Simulation summary

Ca2RhAgN (space group P4/mmm, #123) | r²SCAN+D3(BJ)-ATM | heat of formation: -0.63 eV atom⁻¹
CsSbF6 (space group Fm-3m, #225) | HSE | heat of formation: -2.67 eV atom⁻¹
Ba2GeI6 (space group R-3m, #166) | DFT-LDA | heat of formation: -1.55 eV atom⁻¹
CdSnS2 (space group Amm2) | r²SCAN-L (remark: doubtful: it includes the strain energy of another functional's geometry) | heat of formation: -0.47 eV atom⁻¹
YTiF6 (space group Fm-3m, #225) | r²SCAN+rVV10 | heat of formation: -3.99 eV atom⁻¹
ordered K0.5Na0.5O3At (space group R3, #146) | HSE | heat of formation: -0.88 eV atom⁻¹
Sc3Pd2Ga3Si (space group P-62m) | PET-OMAD-S (machine-learned potential) | heat of formation: -0.78 eV atom⁻¹
SrMgSi (space group P4_2/mmc, #131) | r²SCAN | heat of formation: -0.13 eV atom⁻¹
Sr2AgMg (space group Amm2, #38) | rVV10 (remark: doubtful: it includes the strain energy of another functional's geometry) | heat of formation: -0.18 eV atom⁻¹
SnSi5C6 (space group P3m1, #156) | PET-OMat-S (machine-learned potential) | heat of formation: 0.01 eV atom⁻¹
ZrPtPdAu (space group Pmmm, #47) | GGA-PBEsol | heat of formation: -0.65 eV atom⁻¹
WRu2Li (space group Fm-3m) | DFT-LDA | heat of formation: -0.03 eV atom⁻¹